Calculated properties

PET-OMat-S (machine-learned potential) predicts that NiPtGeSi in Pmn2<sub>1</sub> (+0.75% [100]/[010] shear strain) has an elastic strain energy of 0.159 meV per atom and a shear stress of 0.484 GPa.

Experiment gives GaN (P63mc) a bulk modulus of 188 GPa (hexagonal). DFT-LDA predicts that GaN has a bulk modulus K of 198 GPa.

Measurements on unstrained TiO2 (anatase, I41/amd) find a hole mass of 0.8 m_e. DFT-LDA gives TiO<sub>2</sub>-II (+2% isotropic strain within the (100) plane) a hole conductivity effective mass (directional harmonic mean) of 0.977 m_0, an elastic strain energy of 7.363 meV per atom and an average of the two in-plane principal stresses (tension taken as positive) of 6.171 GPa.

PET-OMat-S (machine-learned potential) predicts that GeSi3C3Sn in Pm (-0.75% uniaxial strain along [001]) has an atomic volume of 14.2 Å³/atom.

PBE+D3(BJ) gives chalcopyrite AlAgTe<sub>2</sub> (+1.5% isotropic strain within the (001) plane) a hole conductivity effective mass (directional harmonic mean) of 0.286 m_0, an elastic strain energy of 1.735 meV per atom and an average of the two in-plane principal stresses (tension taken as positive) of 0.575 GPa.

DFT-LDA predicts that HfO<sub>2</sub> in P-3m1 (+1.8% [11-20]/[0001] shear strain) has an elastic strain energy of 0.024 meV per atom and a shear stress of 0.031 GPa.

r²SCAN+D3(BJ) gives ReMoW<sub>2</sub>S<sub>8</sub> in P3m1 a formation energy per atom of -0.87 eV atom⁻¹.

r²SCAN predicts that Ga<sub>2</sub>O<sub>3</sub> in P-4m2 has a density of states within about 0.2 eV of the Fermi energy of 0.113 states/eV per atom.